Simulation summary

With r2SCAN, we obtain for In4AgPt in P4/mmm an interband ε2 (0.5 eV) of 48, an interband ε2 (0.75 eV) of 31, an interband ε2 (1 eV) of 27, an interband ε2 (1.25 eV) of 20, an interband ε2 (1.5 eV) of 15 and an interband ε2 (2 eV) of 17.
With r2SCAN, we obtain for Zn3Yb2Ge3 in C2/m a shear modulus of 49.9 GPa, a Young's modulus of 122 GPa, a Poisson ratio of 0.22, a density of 8.23 g/cm³, a hydrostatic bulk modulus of 71.8 GPa and a universal anisotropy index of 0.19.
With r²SCAN+U shifted to the HSE06 gap, we obtain for V2O3F3 in P1 a refractive index at long wavelengths of 1.98, an electronic permittivity of 3.91, a refractive index at 589 nm of 2.06, a birefringence at long wavelengths of 0.171, a birefringence at 589 nm of 0.210 and a Abbe number of 12.
With r2SCAN, we obtain for ZrBaNaF7 in Pnma a distance to the next valence band of 0.00 eV.
Calculations on Cr3AgO9 in C222_1 with r²SCAN+U yield a magnetisation of 0.059 T and a spin polarisation at Fermi level of 100 %.
Calculations on BaHfAs2O8 in C2/m with r2SCAN yield an elastic constant (C44) of 42.9 GPa, an elastic constant (C55) of 31.7 GPa, an elastic constant (C66) of 34.0 GPa, an elastic constant (C15) of -14.8 GPa, an elastic constant (C25) of -18.0 GPa and an elastic constant (C35) of -12.4 GPa.
With r²SCAN+rVV10, we obtain for YBaLiCl6 in P-31c a volume of 29 Å³ per atom.
Calculations on Cr3Mn2LiO8 in R3m with HSE06 yield a calculated band gap of 2.3 eV.
Calculations on RuCo in Pmma with r2SCAN yield a mean Bader basin volume (Co) of 10.2 Å³ and a mean Bader basin volume (Ru) of 14.1 Å³.
With r2SCAN, we obtain for Ni12Y2P7 in P-6 a plasma frequency of 1.92 eV, a rms Fermi velocity of 1.88 ×10⁵ m/s, a resistivity times mean free path of 28.3 ×10⁻¹⁶ Ω m², a lowest plasma frequency of 1.22 eV, a highest plasma frequency of 2.84 eV and a resistivity times mean free path along best axis of 14.0 ×10⁻¹⁶ Ω m².
With r²SCAN with spin–orbit coupling, we obtain for OsO2F3 in Pc a r2SCAN gap with the coupling of 0.95 eV.
Calculations on CaCr3O13P3 in P2_1/m with r²SCAN+U yield an electrons per atom (filled shells, Cr 3d) of 4.0, a band centre from the valence band top (filled shells, Cr 3d) of -3.08 eV, an electrons per atom (filled shells, P 3p) of 1.0, a band centre from the valence band top (filled shells, P 3p) of -6.99 eV, an electrons per atom (filled shells, O 2p) of 5.0 and a band centre from the valence band top (filled shells, O 2p) of -4.67 eV.
Calculations on Sb(SO4)2 in P-3m1 with r²SCAN+rVV10 yield an absorption of a small sphere in water (400 to 700 nm) of 7.2 μm²/μm³ and an absorption of a small sphere in water (700 to 1350 nm) of 4.0 μm²/μm³.
Calculations on Mo2CeCsO8 in P-3m1 with r²SCAN+U shifted to the HSE06 gap yield a refractive index at 589 nm (across c) of 1.74 and a refractive index at 589 nm (along c) of 1.78.
Calculations on Tl4MoF7 in C2/m with r²SCAN+U shifted to the HSE06 gap yield an onset of direct absorption at 1 per μm of 3.33 eV, a calculated onset above band gap of 0.42 eV, an onset of direct absorption at 10 per μm of 4.16 eV, a direct absorption at 589 nm of 0.00 per μm and an efficiency of an ideal solar cell 0.5 μm thick by direct absorption of 2.8 %.
With r²SCAN+rVV10 shifted to the HSE06 gap, we obtain for Y2CaS4 in Fd-3m a refractive index at long wavelengths of 2.17, an electronic permittivity of 4.73, a refractive index at 589 nm of 2.27, a Abbe number of 17, an onset of direct absorption at 1 per μm of 3.79 eV and a calculated onset above band gap of 0.28 eV.
With r2SCAN, we obtain for RhKSeS in R3m a mean electron effective mass of 0.44 electron masses.
With r2SCAN, we obtain for GaZnSc2 in Fm-3m a shear modulus of 52.4 GPa, a Young's modulus of 130 GPa, a Poisson ratio of 0.24, a density of 5.06 g/cm³, a hydrostatic bulk modulus of 84.7 GPa and a universal anisotropy index of 1.9.
With r2SCAN, we obtain for ZnNi10P3 in P-3m1 a permittivity at 633 nm (ε1) of -4.1 and a permittivity at 633 nm (ε2) of 19.
With r²SCAN+rVV10, we obtain for CaSr2BaCl8 in Pmmm an electron mass (along b) of 0.79 m_e, an electron mass (along a) of 0.88 m_e and an electron mass (along c) of 0.93 m_e.
Calculations on RuCoZr2 in P4/mmm with r2SCAN yield a reflectance (450 nm) of 51 %, a reflectance (550 nm) of 49 %, a reflectance (633 nm) of 47 % and a reflectance (650 nm) of 48 %.
With r²SCAN+rVV10, we obtain for Er3CsSe5 in Pnma an electrons per atom (filled shells, Cs 5p) of 6.0, a band centre from the valence band top (filled shells, Cs 5p) of -8.05 eV, an electrons per atom (filled shells, Er 5d) of 1.8, an electrons per atom (filled shells, Se 4p) of 4.7 and a band centre from the valence band top (filled shells, Se 4p) of -1.78 eV.
With r2SCAN, we obtain for CuPd9Sb2 in P4/mmm a unscreened plasma energy of free electrons of 2.87 eV, a least unscreened plasma energy over polarisations of 2.66 eV, a plasmonic quality −ε1/ε2 at 633 nm of 0.33, a sunlight absorbed by an opaque piece of 34 %, a daylight through a 10 nm film of 18 % and a width of hyperbolic range of 0.00 eV.
With r2SCAN, we obtain for In4Au3Ca2Si2 in Cmmm a unscreened plasma energy of free electrons of 5.39 eV, a least unscreened plasma energy over polarisations of 4.10 eV, a lowest plasmon of 11.31 eV, a plasmonic quality −ε1/ε2 at 633 nm of 0.21, a sunlight absorbed by an opaque piece of 35 % and a daylight through a 10 nm film of 25 %.